Simulation summary

Q: What does r2SCAN on HSE06 geometries give for the (B_{Si} + Co_{i}) complex in diamond cubic elemental silicon [Fd-3m] (charge 0, spin 1, about C3v symmetry, nucleus: Si with 4 Si at 2.35 to 2.37 Å, 4.63 Å from the atom with the most spin, mean of 3 alike) (remark: the isotropic part lacks core polarization)?
A: The Si-29 contact hyperfine constant is -5.99 MHz and the b(²⁹Si) (A∥ = a + 2b) is -0.89 MHz.

Q: What does r2SCAN on HSE06 geometries give for Cu on Si's site in 4H-SiC [P63mc] (4H polytype, charge -1, spin 1, on the hexagonal site of Si, about C3v symmetry, nucleus: Si with 4 C at 1.82 to 1.90 Å, 3.04 Å from the atom with the most spin, mean of 3 alike) (remark: not fully relaxed; the isotropic part lacks core polarization)?
A: The Si-29 contact hyperfine constant is -5.19 MHz and the b(²⁹Si) (A∥ = a + 2b) is -0.84 MHz.

Task: estimate the HSE06 result for the (C_{N} + O_{i}) complex in β-trisilicon tetranitride (charge +2, spin 1/2, on the N site with 3 Si at a mean 1.73 Å, about C1 symmetry, nucleus: Si with 4 N at 1.70 to 1.92 Å, 2.75 Å from the atom with the most spin) (remark: the isotropic part lacks core polarization).
Answer: Si-29 contact hyperfine constant -59.2 MHz and b(²⁹Si) (A∥ = a + 2b) -3.54 MHz

Task: estimate the r2SCAN on HSE06 geometries result for the (V_{N} + H_{i}) complex in sinoite (disilicon dinitride oxide) (charge -1, spin 1/2, about C1 symmetry, nucleus: Si with 1 H at 1.54 Å, 1 O at 1.66 Å and 2 N at 1.78 to 1.81 Å, with the most spin) (remark: this charge is never the stable one; the isotropic part lacks core polarization).
Answer: Si-29 contact hyperfine constant -351 MHz and b(²⁹Si) (A∥ = a + 2b) -24.9 MHz

Task: estimate the PBEsol on HSE06 geometries result for the Cu_{Si} defect in alpha-quartz silicon(IV) oxide (charge 0, spin 3/2, about C2 symmetry, nucleus: Si with 4 O at 1.61 to 1.63 Å, 3.11 Å from the atom with the most spin, mean of 2 alike, the lower in isotropic coupling's size of 2 such) (remark: the isotropic part lacks core polarization).
Answer: Si-29 contact hyperfine constant -1.43 MHz and b(²⁹Si) (A∥ = a + 2b) -0.86 MHz